First-principles data

| compound | space group | functional | reflectivity for light of wavelength 450 nm [%] | reflectivity for light of wavelength 550 nm [%] | reflectivity for light of wavelength 633 nm [%] | reflectivity for light of wavelength 650 nm [%] |
|---|---|---|---|---|---|---|
| NiCuSn2 | Pmma | r2SCAN meta-GGA | 59 | 60 | 65 | 66 |
| PdCaP | P-6m2 | r2SCAN meta-GGA | 38 | 51 | 37 | 35 |
| Nb6CoGa2 | P-62m | r2SCAN meta-GGA | 53 | 57 | 57 | 58 |
| AuPt3CaB | P6/mmm | r2SCAN meta-GGA | 54 | 59 | 59 | 58 |
| HfNb | P4/nmm | r2SCAN meta-GGA | 48 | 52 | 62 | 63 |
| NiNbY | Pmmn | r2SCAN meta-GGA | 52 | 58 | 60 | 61 |
| InPr3O | Pm-3m | r2SCAN meta-GGA | 57 | 61 | 59 | 58 |
| BiIn2Pt9 | P4/mmm | r2SCAN meta-GGA | 60 | 63 | 65 | 65 |
| Al3NbZr4 | P4/mmm | r2SCAN meta-GGA | 56 | 61 | 58 | 59 |
| AuCuPd2Ti | P2_1/m | r2SCAN meta-GGA | 60 | 56 | 58 | 58 |
| Sn3AgSr2 | Fmmm | r2SCAN meta-GGA | 46 | 49 | 49 | 49 |
| Al5Sc | Cmmm | r2SCAN meta-GGA | 71 | 71 | 72 | 72 |
| Pt3Bi2Sb | Cmcm | r2SCAN meta-GGA | 58 | 68 | 73 | 74 |
| Ir2CrW | I4/mmm | r2SCAN meta-GGA | 59 | 58 | 58 | 58 |
| CuS2 | Pnnm | r2SCAN meta-GGA | 20 | 7 | 42 | 48 |
| RhCeNaH6 | F-43m | r2SCAN meta-GGA | 11 | 14 | 15 | 15 |
| La2PdAu3In4 | P-4m2 | r2SCAN meta-GGA | 44 | 51 | 62 | 62 |
| PtScP | Pnma | r2SCAN meta-GGA | 48 | 49 | 50 | 49 |
| ScV2Al4 | I4/mmm | r2SCAN meta-GGA | 48 | 57 | 52 | 53 |
| Ni5MnSi | P4/mmm | r2SCAN meta-GGA | 59 | 62 | 60 | 59 |
| Bi3In5 | I4/mcm | r²SCAN+rVV10 | 81 | 82 | 83 | 82 |
| LaRuPtGe2 | P4/nmm | r2SCAN meta-GGA | 46 | 49 | 53 | 52 |
| Ca4PtAu3 | Pmm2 | r2SCAN meta-GGA | 45 | 44 | 42 | 42 |
| rock-salt LaSb | Fm-3m | r²SCAN+rVV10 | 38 | 37 | 35 | 35 |
| Ni3Pt2Zn4 | C2/m | r2SCAN meta-GGA | 53 | 59 | 64 | 65 |
| Mn4Ti5Hf | P4/mmm | r2SCAN meta-GGA | 48 | 47 | 49 | 49 |
| Cu4Zr3Ge4 | Immm | r2SCAN meta-GGA | 54 | 50 | 49 | 49 |
| PuLiN2 | I4_1/amd | r2SCAN meta-GGA | 28 | 29 | 25 | 25 |
| PtCa2Ge3 | P6/mmm | r2SCAN meta-GGA | 45 | 46 | 39 | 38 |
| Al6Sr5 | P-6m2 | r2SCAN meta-GGA | 49 | 52 | 52 | 52 |
| Y3Mg3Rh2Zn | P-62m | r2SCAN meta-GGA | 61 | 60 | 59 | 59 |
| Ac2Ir5B4 | Fmmm | r2SCAN meta-GGA | 43 | 51 | 53 | 53 |